DFT results

| Compound | Space group | System | Theory | Surface energy [J/m²] |
|---|---|---|---|---|
| Heusler Cu2ZrAl | Fm-3m | (311) facet | r2SCAN+rVV10 | 2.2 |